DFT results

[DFT (PBE)] Sn3SiGe4 (P-43m): mass per unit volume = 5.050 g/cm³, ⟨dNN⟩ = 2.554 Å, lattice parameter a = 6.054 Å, mean separation ⟨d⟩ between silicon and its 4 closest neighbors = 2.484 Å, mean separation ⟨d⟩ between tin and its 4 closest neighbors = 2.670 Å
[DFT (PBEsol)] monoclinic SnGe2O6 (C2): mass per unit volume = 4.524 g/cm³, ⟨dNN⟩ = 1.775 Å, lattice parameter a = 9.105 Å, unit-cell parameter b = 4.941 Å, lattice constant c = 5.873 Å, β (conventional cell) = 90.15 degrees
[r2SCAN meta-GGA] orthorhombic MgSn2ZnO4 (Cmmm): mass per unit volume = 5.922 g/cm³, ⟨dNN⟩ = 2.143 Å, lattice parameter a = 6.518 Å, unit-cell parameter b = 10.42 Å, lattice constant c = 3.230 Å, mean separation ⟨d⟩ between magnesium and its 6 closest neighbors = 2.284 Å
[DFT (PBEsol)] monoclinic Zn2PBr (P2): mass per unit volume = 4.830 g/cm³, ⟨dNN⟩ = 2.343 Å, lattice parameter a = 6.885 Å, unit-cell parameter b = 3.959 Å, lattice constant c = 9.145 Å, β (conventional cell) = 91.11 degrees
[r2SCAN meta-GGA] tetragonal Ta3NbC2N2 (I4/mmm): mass per unit volume = 13.11 g/cm³, ⟨dNN⟩ = 2.210 Å, lattice parameter a = 4.431 Å, lattice constant c = 8.873 Å, mean separation ⟨d⟩ between niobium and its 6 closest neighbors = 2.222 Å, mean separation ⟨d⟩ between tantalum and its 6 closest neighbors = 2.215 Å
[DFT (PBE)] tetragonal Sn3GeO8 (I-42m): mass per unit volume = 6.810 g/cm³, ⟨dNN⟩ = 1.955 Å, lattice parameter a = 5.005 Å, lattice constant c = 10.84 Å, mean separation ⟨d⟩ between tin and its 4 closest neighbors = 2.087 Å
[DFT (PBE)] orthorhombic HfSn3Si2Ge2O16 (Pmm2): mass per unit volume = 6.400 g/cm³, ⟨dNN⟩ = 1.887 Å, lattice parameter a = 6.460 Å, unit-cell parameter b = 6.580 Å, lattice constant c = 6.056 Å, mean separation ⟨d⟩ between tin and its 6 closest neighbors = 2.065 Å
[r2SCAN meta-GGA] Y3AlO6 (Cmc21): mass per unit volume = 4.959 g/cm³, ⟨dNN⟩ = 1.986 Å, lattice parameter a = 8.820 Å, unit-cell parameter b = 11.05 Å, lattice constant c = 5.355 Å, mean separation ⟨d⟩ between yttrium and its 7 closest neighbors = 2.354 Å
[DFT (PBE)] Ta3Hf3Sb2 (Pmm2): mass per unit volume = 13.71 g/cm³, ⟨dNN⟩ = 2.786 Å, lattice parameter a = 5.424 Å, unit-cell parameter b = 5.435 Å, lattice constant c = 5.430 Å, mean separation ⟨d⟩ between hafnium and its 2 closest neighbors = 2.717 Å
[DFT (PBEsol)] D03 Fe3Ni: mass per unit volume = 8.464 g/cm³, ⟨dNN⟩ = 2.434 Å, lattice parameter a = 5.620 Å, mean separation ⟨d⟩ between iron and its 8 closest neighbors = 2.434 Å, mean separation ⟨d⟩ between nickel and its 8 closest neighbors = 2.434 Å
[DFT (PBEsol)] orthorhombic AgPb4 (Ccce): mass per unit volume = 11.06 g/cm³, ⟨dNN⟩ = 2.933 Å, lattice parameter a = 6.874 Å, unit-cell parameter b = 12.05 Å, lattice constant c = 6.789 Å, mean separation ⟨d⟩ between silver and its 8 closest neighbors = 2.966 Å
[DFT (PBE)] orthorhombic barium orthostannate (Pbam): mass per unit volume = 6.261 g/cm³, ⟨dNN⟩ = 2.280 Å, lattice parameter a = 6.493 Å, unit-cell parameter b = 10.67 Å, lattice constant c = 3.502 Å, mean separation ⟨d⟩ between tin and its 6 closest neighbors = 2.187 Å; vs experiment: Ba2SnO4 (I4/mmm): density 6.4 g/cm³ (nanostructure, experimental, nanocrystalline powder, hydrostatic in toluene)
[r²SCAN+D3(BJ)] monoclinic W3MoS4Te2Se2 (Pm): mass per unit volume = 8.042 g/cm³, ⟨dNN⟩ = 2.479 Å, lattice parameter a = 5.678 Å, unit-cell parameter b = 3.287 Å, lattice constant c = 13.15 Å, β (conventional cell) = 90.54 degrees
[DFT (PBEsol)] orthorhombic Sr2HfSnO6 (Pmna): mass per unit volume = 7.060 g/cm³, ⟨dNN⟩ = 2.151 Å, lattice parameter a = 5.746 Å, unit-cell parameter b = 8.056 Å, lattice constant c = 5.776 Å, mean separation ⟨d⟩ between tin and its 6 closest neighbors = 2.066 Å
[DFT (PBEsol)] rhombohedral Ti3SnO8 (R-3): mass per unit volume = 5.457 g/cm³, ⟨dNN⟩ = 1.978 Å, lattice parameter a = 6.990 Å, lattice constant c = 8.420 Å, mean separation ⟨d⟩ between tin and its 6 closest neighbors = 2.089 Å, mean separation ⟨d⟩ between titanium and its 6 closest neighbors = 1.983 Å
[r2SCAN meta-GGA] monoclinic Ca4IBr7 (Cm): mass per unit volume = 3.431 g/cm³, ⟨dNN⟩ = 2.914 Å, lattice parameter a = 13.33 Å, unit-cell parameter b = 8.752 Å, lattice constant c = 9.554 Å, β (conventional cell) = 132.7 degrees